Task: estimate the GGA-PBEsol result for a (010)-oriented film of Fe2Co (~8 Å slab cut parallel to {110} of the cubic parent structure, with Cu occupying the outermost Fe sites).
Answer: mean distance to the nearest neighbour 2.378 Å, height between the outermost atoms 6.027 Å and distance from a replaced site to the nearest atom of the rest of the film 2.429 Å

Q: What does GGA-PBEsol give for a NaMoSO(11-20) slab (No. 160) (7.6 Å thick)?
A: The mean distance to the nearest neighbour is 2.131 Å, the distance between the film's outermost nuclei is 7.747 Å and the shortest distance between two atoms is 1.920 Å.

Task: estimate the GGA-PBE result for the (11-20) surface plane of europium digermanide (EuGe2) (No. 191) (8.8 Å thick).
Answer: mean distance to the nearest neighbour 2.756 Å, distance between the film's outermost nuclei 6.639 Å and shortest distance between two atoms 2.519 Å

Q: What does PBE+D3(BJ) give for a sheet of PdTa2S3Se3 (Cm) (1 layer)?
A: The mean distance to the nearest neighbour is 2.453 Å, the height between the outermost atoms is 3.809 Å, the lattice constant a is 3.298 Å and the lattice constant b is 18.48 Å.

Task: estimate the GGA-PBEsol result for the (11-20) surface of MgCuZnO3 (P3m1) (9.6 Å film).
Answer: mean distance to the nearest neighbour 1.898 Å, distance between the film's outermost nuclei 8.145 Å and shortest distance between two atoms 1.815 Å

Q: What does GGA-PBE give for the (0001) surface of D019 Ti3Sn (P63/mmc) (4.8 Å film)?
A: The mean distance to the nearest neighbour is 2.761 Å, the distance between the film's outermost nuclei is 3.022 Å and the shortest distance between two atoms is 2.682 Å.

Task: estimate the r²SCAN result for the (001) surface of YSc2N3 (Cmcm) (9.3 Å film).
Answer: mean distance to the nearest neighbour 2.200 Å, distance between the film's outermost nuclei 7.161 Å and shortest distance between two atoms 2.156 Å

Q: What does r²SCAN give for a Cu3Sn(0001) slab (No. 194) (4.3 Å thick)?
A: The mean distance to the nearest neighbour is 2.586 Å, the distance between the film's outermost nuclei is 2.484 Å and the shortest distance between two atoms is 2.524 Å.

Q: What does GGA-PBE give for the (010) surface of AuCuSn8 (C222) (11.8 Å film)?
A: The mean distance to the nearest neighbour is 2.783 Å, the distance between the film's outermost nuclei is 8.721 Å and the shortest distance between two atoms is 2.732 Å.

Task: estimate the GGA-PBE result for the (111) surface of L12 MnNi3 (Pm-3m) (4.1 Å film).
Answer: mean distance to the nearest neighbour 2.455 Å, distance between the film's outermost nuclei 2.267 Å and shortest distance between two atoms 2.431 Å

Q: What does GGA-PBE give for a wurtzite indium phosphide(10-10) slab (No. 186) (14.6 Å thick)?
A: The mean distance to the nearest neighbour is 2.550 Å, the distance between the film's outermost nuclei is 12.69 Å and the shortest distance between two atoms is 2.476 Å.

Q: What does GGA-PBE give for a Na3Ag2F5(010) slab (No. 71) (4.9 Å thick)?
A: The mean distance to the nearest neighbour is 2.379 Å, the distance between the film's outermost nuclei is 2.704 Å and the shortest distance between two atoms is 2.339 Å.

Task: estimate the GGA-PBEsol result for the (001) surface of Au (Fm-3m) (10.2 Å film).
Answer: mean distance to the nearest neighbour 2.863 Å, distance between the film's outermost nuclei 8.084 Å and shortest distance between two atoms 2.858 Å

Q: What does r²SCAN give for a CaMg2Sb2(10-11) slab (No. 164) (10.6 Å thick)?
A: The mean distance to the nearest neighbour is 2.857 Å, the distance between the film's outermost nuclei is 10.33 Å and the shortest distance between two atoms is 2.741 Å.

Q: What does GGA-PBEsol give for the (0001) surface of trigonal Te (P3121) (5.9 Å film)?
A: The mean distance to the nearest neighbour is 3.022 Å, the distance between the film's outermost nuclei is 3.452 Å and the shortest distance between two atoms is 3.022 Å.

Task: estimate the GGA-PBE result for a Mg2SnSiN4(100) slab (No. 82) (9.5 Å thick).
Answer: mean distance to the nearest neighbour 1.874 Å, distance between the film's outermost nuclei 8.735 Å and shortest distance between two atoms 1.725 Å